Calculated properties

Crystal  Space group  System  Method  Remark  Result
uncovered monoclinic HfO2 (-111)  -  ligand transfer O* + SOF2 → O-SOF* + F*, which hands F to a top Hf atom (originally bonded to 6 O), surface unit cell of 1.31 nm²  HSE06-D3(BJ)//r2SCAN+rVV10  not checked against measurements  activation barrier (from the adsorbed state) 0.06 eV; transition-state energy (relative to the separated reactants) -0.96 eV; reverse barrier 1.74 eV; overall barrier (largest rise from any state to a later one) 0.06 eV
bare (0001)-oriented rhenium surface  -  ordered monolayer of the carboxylic acid C11H5F17O2 (R-COOH → RCOO* + ½ H2, R = 1H,1H,2H,2H-perfluorodecyl), surface density 3.05 molecules per nm², 1 in each cell  optB88-vdW on rev-vdW-DF2 geometries  this kind of calculation missed its lab check; such changes were mostly too negative; noisy by about 0.05 eV  change in work function on coating 0.23 eV
bare TiN(100) + 11.2 O/nm²  -  recoil ejection of O from the surface, single trajectory, topmost O bonded to 2 Ti atoms of the slab and given 10.04 eV of kinetic energy along the outward normal, 0.71 nm² supercell, T = 0 K  r2SCAN molecular dynamics  -  magnetic moment within the O's atomic spheres (at 67.96 fs) 1.31 μB
cubic indium(III) oxide  -  O-site As (As_O), chemical potentials referenced to the elemental phases  HSE  not checked against measurements  formation energy with Fermi level in mid gap 2.74 eV; most stable charge with Fermi level in mid gap 5 e; formation energy with Fermi level at valence band top (charge +5) -3.77 eV; formation energy with Fermi level at valence band top (charge +3) -0.60 eV; formation energy with Fermi level at valence band top (charge +1) 3.38 eV
reaction Pt(CH3)3(Cp)* → Pt(CH3)3* + (Cp)* on Si-terminated PtSi(011) (axes b < a < c) precovered with 2.5 H per nm²  -  1.58 nm² surface supercell  optB88-vdW//rev-vdW-DF2  the same calculation in rev-vdW-DF2 missed its lab check on clean surfaces' barriers; the path may rise further; any barrier to entering the layer is left out; only an estimate, as no saddle converged  energy of the transition state relative to the gas-phase reactant -0.58 eV
zircon-type hafnium silicate  -  Hf-site Co (Co_Hf), charge +1, spin 3, about C1 symmetry, nucleus: Hf with 8 O at 2.07 to 2.28 Å, 3.87 Å from the atom with the most spin  DD-PBE0 on HSE06 geometries  hardly checked against measurements for such a metal; a lower, rearranged state exists; the ground state is unsure; the isotropic part lacks core polarization  isotropic ¹⁷⁷Hf hyperfine coupling a -3.10 MHz; axial ¹⁷⁷Hf hyperfine coupling b (A∥ = a + 2b) -0.11 MHz
the aqueous cleavage of the Si-Si bond of SiH2(NH2)-SiH3 (a cluster model of silicon-rich nitride) by HF  -  3 further explicit waters, etchant at 1 mol/L, associative path  PBE0-D3(BJ)/SMD//B3LYP-D4  this method missed its lab check; in ωB97M-V/SMD it lies below a neighboring minimum, so is no barrier from that side; a structure keeps a stray imaginary mode  Gibbs energy of the second transition state relative to the separated reactants (Si-O forms, 25 °C) 11.1 kJ/mol
antipolar orthorhombic (Pbca) HfO2 with Y on 12.5% of the cation sites and compensating vacancies on 3.12% of the O sites  -  clamped to the polar phase's (111) plane at 0% biaxial strain, in its own lowest orientation, one quasi-random Hf28Y4O62 cell  DFT-LDA  not checked against measurements  shortest edge of the pseudocubic cell 5.001 Å; middle edge of the pseudocubic cell 5.067 Å; longest edge of the pseudocubic cell 5.173 Å
amorphous In-Zn-O with In:Zn = 1:3  -  In atom (with a share of the trapped electrons; neighbours O at 2.12, 2.23, 2.26, 2.26 and 2.45 Å; nearest metal In at 3.04 Å; 2.0 Å from the defect) at an O vacancy (charge 0; the missing O was bonded to 2 In and 2 Zn; nearest metals In at 1.5 Å, In at 2.0 Å, Zn at 2.5 Å, Zn at 2.9 Å and Zn at 3.0 Å)  r²SCAN  such values missed their lab check, which had only other elements; a learned potential made the glass; includes a lasting rearrangement of the glass  quadrupole coupling C_Q of ¹¹⁵In -198 MHz; field-gradient asymmetry η 0.73
Ru(0001) with no preadsorbed species  -  band of the C-H stretch of CH2 bonded to three Ru (the lower in wavenumber of 2 such; one mode per cell) at the reacting site after the step Me* → CH2* + H* (earlier: Me is adsorbed alone), 1.0 nm² supercell  r2SCAN+rVV10  such values missed their lab check in r2SCAN+rVV10; the product may have lower forms  harmonic wavenumber 1961 cm-1; anharmonic wavenumber (Morse estimate) 1825 cm-1; harmonic wavenumber with D in place of H 1429 cm-1
third transition state in the aqueous cleavage of the Si-Si bond of SiH3-SiH3 (a cluster model of silicon) by OH⁻  -  4 further explicit waters, etchant at 1 mol/L, associative path; at this point: H transfer  ωB97M-V/SMD//B3LYP-D4  -  intrinsic atomic orbital charge on the central Si 1.01 e; intrinsic atomic orbital charge on the leaving Si -0.08 e
zinc-blende gallium arsenide  F-43m, cubic  As-site Sn (Sn_As), total spin moment of 1 μB in the 0 charge state and 0 μB in the -1 charge state  HSE  from an extrapolated curve; such values missed their lab check  relaxation energy (charge 0, from the geometry of charge -1) 0.11 eV; Huang Rhys factor (charge 0, from the geometry of charge -1) 6.5
gas-phase protolysis WH2Cp2 + CH3CH2OH → WH(CH3CH2O)Cp2 + H2  -  -  PW6B95-D3(BJ)//ωB97X-D3(BJ)  the same calculation in ωB97M-V missed its lab check on activation energies  activation enthalpy at 298 K (from separated reactants, singlet path) 220.4 kJ/mol
bare Ge(100), with buckled dimers (p(2×2))  -  surface Ge atom (bonded to H and 3 Ge; 0.4 Å below the adsorbate-free surface's top heavy atom) beside reacted HI (split into I (on Ge) and H (on Ge)), coverage 0.78 per nm²  HSE06 ΔSCF on r2SCAN+rVV10 geometries  its lab check passed, but had no case like this; a 3p hole stands in for the 3d one; other products may be lower  core-level Ge 3d5/2 binding energy (from the vacuum level of the adsorbate-free surface, calibrated to one measured line) 34.04 eV; core-level Ge 3d5/2 binding-energy shift (relative to the substrate's own line) 0.22 eV
wurtzite Al0.67Sc0.33N(0001) film sandwiched between two Mo(110) electrodes under short-circuit boundary conditions  -  8 cation planes thick, ordered alloy with zigzag chains of the rarer cation, bcc Mo strained to fit the film, abrupt single-domain model, with Pt in place of the metal of the electrode's first plane at its top interface, polarized away from the top interface  TASK on r2SCAN+rVV10 geometries  not checked against measurements; an electrode reconstructed  out-of-plane electric field in the film (negative if it opposes the polarization) -4.0 MV/cm
o-Hf0.5Zr0.5O2 (Pca2₁, polar)  -  ε = +2% (biaxial), (011) film, Hf16Zr16O64 SQS supercell, uniform P reversal, spacer and polar layers trading places  r²SCAN  the same calculation in r2SCAN+rVV10 missed its lab check; real films switch at far lower fields  intrinsic coercive field from the path's steepest slope (forward) 12.3 MV/cm; intrinsic coercive field from the path's steepest slope (backward) 12.7 MV/cm